Calculated properties

Task: estimate the GGA-PBEsol result for Y4BiTe2S (space group Imma).
Answer: V/N 27 A^3/atom

Q: What does r2SCAN meta-GGA give for tetragonal InLaO (space group P4/nmm)?
A: The V/N is 24 A^3/atom.

Task: estimate the r2SCAN meta-GGA result for tetragonal InRh2Y3 (space group P4/mmm).
Answer: V/N 22 A^3/atom

Q: What does HSE06 hybrid DFT give for rhombohedral ordered Mg0.25Hg0.5Zn0.25Te (space group R3m)?
A: The V/N is 33 A^3/atom.

Task: estimate the PET-OMat-S (machine-learned potential) result for Zr2NbCN2 (space group P-3m1).
Answer: V/N 12 A^3/atom

Q: What does r2SCAN+rVV10 give for tetragonal NiMoTi4 (space group P4/mmm)?
A: The V/N is 15 A^3/atom.

Task: estimate the DFT-LDA result for orthorhombic ordered In0.25Al0.75As (space group Pmm2).
Answer: V/N 23 A^3/atom

Task: estimate the MACE-MPA-0 (machine-learned potential) result for Sc2Zr3N4 (space group P-3m1).
Answer: V/N 13 A^3/atom

Q: What does SevenNet-0+D3(BJ) (machine-learned potential) give for monoclinic InSb2S4F (space group C2/m)?
A: The V/N is 22 A^3/atom.

Task: estimate the GGA-PBEsol result for Hf4Zr4Mo3WIr4 (space group P-43m).
Answer: V/N 17 A^3/atom

Q: What does r2SCAN+rVV10 give for orthorhombic CoNbP (space group Pnma)?
A: The V/N is 13 A^3/atom.

Task: estimate the PET-OMat-S (machine-learned potential) result for rhombohedral Ni3Ge2 (space group R-3m).
Answer: V/N 13 A^3/atom

Task: estimate the MEAM (force field) result for Cr3Co (space group Cmcm).
Answer: V/N 12 A^3/atom

Q: What does r2SCAN meta-GGA give for tetragonal Ga3VNb4 (space group I4/mcm)?
A: The V/N is 16 A^3/atom.

Task: estimate the GGA-PBEsol result for orthorhombic Fe4EuCaSi4 (space group Cmmm).
Answer: V/N 15 A^3/atom

Task: estimate the HISS result for orthorhombic BiY2La2Sb (space group Imma).
Answer: V/N 32 A^3/atom

Q: What does PET-OMat-S (machine-learned potential) give for triclinic Ga4NiCoBa2 (space group P-1)?
A: The V/N is 23 A^3/atom.

Q: What does GGA-PBEsol give for orthorhombic CuAgCs2O4 (space group Amm2)?
A: The V/N is 23 A^3/atom.

Q: What does GGA-PBEsol give for tetragonal Ca4Sb2N (space group I4/mmm)?
A: The V/N is 25 A^3/atom.

Q: What does r2SCAN meta-GGA give for cubic Co4AlTa (space group F-43m)?
A: The V/N is 12 A^3/atom.

Task: estimate the HSE06 hybrid DFT result for monoclinic Al5AgTi (space group Cm).
Answer: V/N 17 A^3/atom

Task: estimate the HISS result for tetragonal ordered SnTe0.5Se0.5 (space group P4/mmm).
Answer: V/N 30 A^3/atom

Task: estimate the r2SCAN meta-GGA result for orthorhombic Ni3Co3Cr2 (space group Fmmm) (remark: doubtful).
Answer: V/N 11 A^3/atom

Task: estimate the r2SCAN meta-GGA result for rhombohedral MoTi3C4 (space group R-3m).
Answer: V/N 10 A^3/atom

Q: What does GGA-PBEsol give for orthorhombic Bi2SnBa2 (space group Immm)?
A: The V/N is 37 A^3/atom.

Task: estimate the PET-OMat-S (machine-learned potential) result for orthorhombic CoRhMoTa (space group Fmmm).
Answer: V/N 14 A^3/atom

Q: What does r2SCAN+D3(BJ) give for trigonal InSiTe3 (space group P-31m)?
A: The V/N is 31 A^3/atom.

Task: estimate the GGA-PBEsol result for orthorhombic Ge3Sn2C3 (space group Fmm2).
Answer: V/N 16 A^3/atom

Task: estimate the MACE-MPA-0 (machine-learned potential) result for HfNiSi3 (space group Cmmm).
Answer: V/N 15 A^3/atom

Q: What does GGA-PBEsol give for LaCu3 (space group P63/mmc)?
A: The V/N is 18 A^3/atom.

Task: estimate the GGA-PBEsol result for Ba2Cu4Zn5 (space group C2/m).
Answer: V/N 20 A^3/atom

Task: estimate the GGA-PBEsol result for PtNi3Ge4 (space group Pm).
Answer: V/N 14 A^3/atom